Calculated properties

Task: estimate the r²SCAN result for SrNiZnGa [R3m].
Answer: permittivity at 633 nm (ε1) -4.0 and permittivity at 633 nm (ε2) 8.8

Task: estimate the r²SCAN result for Ba3Ga4Sn4 [Immm].
Answer: permittivity at 633 nm (ε1) 6.4 and permittivity at 633 nm (ε2) 20

Task: estimate the r²SCAN result for Ti5Os2 [R-3m].
Answer: permittivity at 633 nm (ε1) 20 and permittivity at 633 nm (ε2) 21

Task: estimate the r2SCAN+rVV10 result for Au2InBi2 [P63/mmc].
Answer: permittivity at 633 nm (ε1) -16 and permittivity at 633 nm (ε2) 21

Task: estimate the r²SCAN result for Sr2Ru7B8 [P42/m].
Answer: permittivity at 633 nm (ε1) 11 and permittivity at 633 nm (ε2) 20

Task: estimate the r²SCAN result for ScNi5Ge2 [Immm].
Answer: permittivity at 633 nm (ε1) -7.6 and permittivity at 633 nm (ε2) 17

Task: estimate the r²SCAN result for V2Cr2Al [R-3m].
Answer: permittivity at 633 nm (ε1) 21 and permittivity at 633 nm (ε2) 26

Q: What does r²SCAN give for MoPt2Ge3 [Pmc21]?
A: The permittivity at 633 nm (ε1) is 12 and the permittivity at 633 nm (ε2) is 21.

Q: What does r²SCAN give for La2Ga3Ge [Pmm2]?
A: The permittivity at 633 nm (ε1) is -3.8 and the permittivity at 633 nm (ε2) is 17.

Task: estimate the r²SCAN result for Nb4AuGaC2 [P-6m2].
Answer: permittivity at 633 nm (ε1) -0.48 and permittivity at 633 nm (ε2) 21

Q: What does r²SCAN give for La7Ru2Ga2 [Imm2]?
A: The permittivity at 633 nm (ε1) is -1.3 and the permittivity at 633 nm (ε2) is 27.

Task: estimate the r²SCAN result for BaMg2ZnIn [I4mm].
Answer: permittivity at 633 nm (ε1) -8.0 and permittivity at 633 nm (ε2) 18

Q: What does r2SCAN+rVV10 give for Sn5SbSe4 [I4/m]?
A: The permittivity at 633 nm (ε1) is 5.5 and the permittivity at 633 nm (ε2) is 43.

Task: estimate the r²SCAN result for ScRhGa [Pnma].
Answer: permittivity at 633 nm (ε1) 2.3 and permittivity at 633 nm (ε2) 19

Q: What does r²SCAN give for Zr3CoAl3Sn2 [P-62m]?
A: The permittivity at 633 nm (ε1) is 4.1 and the permittivity at 633 nm (ε2) is 22.

Task: estimate the r²SCAN result for TiV2Si6 [C222].
Answer: permittivity at 633 nm (ε1) 14 and permittivity at 633 nm (ε2) 24